{"formula": "F-43m ZnTe(110) on Fm-3m PbSe(100), fit 4", "xc": "r²SCAN+rVV10", "work of separation W_sep [J/m²]": 0.266, "minimum interfacial distance [angstrom]": 2.55, "interface dipole potential step ΔV [eV]": 0.639}
{"formula": "rhombohedral Cr2O3 (0001) covered by rhombohedral MgTiO3 (0001)", "xc": "r²SCAN+rVV10", "work of separation W_sep [J/m²]": 3.35, "minimum interfacial distance [angstrom]": 2.06, "interface dipole potential step ΔV [eV]": -2.17}
{"formula": "monoclinic MnPS3 (001) covered by cubic Li2S (111)", "xc": "r²SCAN+rVV10", "work of separation W_sep [J/m²]": 0.243, "minimum interfacial distance [angstrom]": 2.73, "interface dipole potential step ΔV [eV]": -0.0851}
{"formula": "Fm-3m CaS(100) on P-4m2 AlInAs2(001) [zincblende (100)], fit 2", "xc": "r²SCAN+rVV10", "work of separation W_sep [J/m²]": 0.827, "minimum interfacial distance [angstrom]": 2.80, "interface dipole potential step ΔV [eV]": -1.31}
{"formula": "hexagonal La (0001) covered by tetragonal TiAl (101)", "xc": "r²SCAN+rVV10", "work of separation W_sep [J/m²]": 2.42, "minimum interfacial distance [angstrom]": 2.97, "Φ(TiAl) − Φ(La) [eV]": 1.09}
{"formula": "Fm-3m CaO(100) on P42/mnm TiO2(100)", "xc": "r²SCAN+rVV10", "work of separation W_sep [J/m²]": 0.387, "minimum interfacial distance [angstrom]": 2.56, "interface dipole potential step ΔV [eV]": -1.04}
{"formula": "orthorhombic Ca2SnO4 (010) covered by orthorhombic K2SO4 (100)", "xc": "r²SCAN+rVV10", "work of separation W_sep [J/m²]": 0.873, "minimum interfacial distance [angstrom]": 2.44, "interface dipole potential step ΔV [eV]": -1.07}
{"formula": "cubic LaNi2 (111)/cubic Si (111)", "xc": "r²SCAN+rVV10 with HSE06 band edges", "remark": "this method failed a lab check: a barrier's change between two metals on one substrate", "n-type barrier height [eV]": 0.576, "p-type barrier height [eV]": 0.540}
{"formula": "cubic BaS (100) covered by cubic Au (111), coincidence cell 2", "xc": "r²SCAN+rVV10", "remark": "this method failed a lab check: work of separation", "work of separation W_sep [J/m²]": 0.814}
{"formula": "orthorhombic YScO3 (100) covered by cubic ZnSe (110), coincidence cell 2", "xc": "r²SCAN+rVV10", "work of separation W_sep [J/m²]": 1.16, "minimum interfacial distance [angstrom]": 1.97, "interface dipole potential step ΔV [eV]": 1.12}
{"formula": "Ru2Si/ZnS (001) Schottky junction", "xc": "r²SCAN with HSE06 band edges", "remark": "this method failed a lab check: a barrier's change between two contacts on one III–V crystal; this method failed a lab check: a barrier's change between two nitrides or other such compounds on Si or Ge", "n-type barrier height [eV]": 1.41, "p-type barrier height [eV]": 1.95}
{"formula": "tetragonal CuInSe2 (103) covered by tetragonal CuAlSe2 (103)", "xc": "r²SCAN+rVV10", "work of separation W_sep [J/m²]": 1.50, "minimum interfacial distance [angstrom]": 2.40, "interface dipole potential step ΔV [eV]": 0.00197}
{"formula": "GaS on PdS2", "xc": "HSE06 with r²SCAN's spin-orbit shift", "theoretical energy gap of PdS2 [eV]": 2.21, "theoretical energy gap of GaS [eV]": 3.30}
{"formula": "Rh(001) on CaWO4(001) (scheelite structure)", "xc": "r²SCAN+rVV10", "remark": "this method failed a lab check: a work of adhesion's change between two substrates", "work of separation W_sep [J/m²]": 1.01, "work of adhesion (limited to the metal's work of cohesion) [J/m²]": 1.01, "Young–Dupré contact angle [°]": 132}
{"formula": "hexagonal Ru (10-10)/cubic NaBr (100)", "xc": "r²SCAN+rVV10 with HSE06 band edges", "remark": "this method failed a lab check: a barrier's change between two metals on one substrate", "n-type barrier height [eV]": 1.37, "p-type barrier height [eV]": 3.96}
{"formula": "trigonal La2O3 (01-11)/orthorhombic BiGaO3 (001) junction", "xc": "r²SCAN+rVV10 with HSE06 band edges", "valence band offset of La2O3 with respect to BiGaO3 [eV]": -0.547, "conduction band offset of La2O3 with respect to BiGaO3 [eV]": 1.79}
{"formula": "Cmcm TiSi2(001) on Fm-3m NaBr(100)", "xc": "r²SCAN+rVV10", "minimum interfacial distance [angstrom]": 2.90, "interface dipole potential step ΔV [eV]": 0.718}
{"formula": "rhombohedral RbNdO2 (0001) covered by rhombohedral RbLaO2 (0001), coincidence cell 2", "xc": "r²SCAN+rVV10", "work of separation W_sep [J/m²]": 1.44, "minimum interfacial distance [angstrom]": 2.93, "interface dipole potential step ΔV [eV]": -0.0967}
{"formula": "monolayer GaTe on RuO2(110)", "xc": "r²SCAN+rVV10", "unrelaxed work of separation W_sep [J/m²]": 0.422, "interfacial separation d_int [angstrom]": 2.36, "contact work function [eV]": 5.47, "vacuum level shift on adding the 2D layer [eV]": -0.573}
{"formula": "Ti2Ta5V2Ge3C6", "sg": "No. 194", "xc": "r2SCAN", "enthalpy of formation [eV atom⁻¹]": -0.61}
{"formula": "Hg0.3125Zn0.375Cd0.3125S0.375Se0.5Te0.125/Hg0.125Zn0.5Cd0.375Se heterostructure, strained to InP (001)", "xc": "HSE06 + SOC", "conduction band offset of Hg0.125Zn0.5Cd0.375Se with respect to Hg0.3125Zn0.375Cd0.3125S0.375Se0.5Te0.125 [eV]": 0.260, "valence band offset of Hg0.3125Zn0.375Cd0.3125S0.375Se0.5Te0.125 with respect to Hg0.125Zn0.5Cd0.375Se [eV]": 0.194, "theoretical energy gap of Hg0.3125Zn0.375Cd0.3125S0.375Se0.5Te0.125 [eV]": 1.03, "theoretical energy gap of Hg0.125Zn0.5Cd0.375Se [eV]": 1.49}
{"formula": "Mg3Zn3In2N2S6", "sg": "No. 29", "xc": "r2SCAN", "mean atomic volume [Å^3/atom]": 19.4}
{"formula": "R-3m NaRhO2(0001) on P-3m1 HfSe2(0001)", "xc": "r²SCAN+rVV10", "work of separation W_sep [J/m²]": 0.753, "minimum interfacial distance [angstrom]": 2.96, "interface dipole potential step ΔV [eV]": -3.55}
{"formula": "Fm-3m Pt(110) on Fd-3m Bi2Sn2O7(110)", "xc": "r²SCAN+rVV10", "minimum interfacial distance [angstrom]": 2.02, "interface dipole potential step ΔV [eV]": 0.669}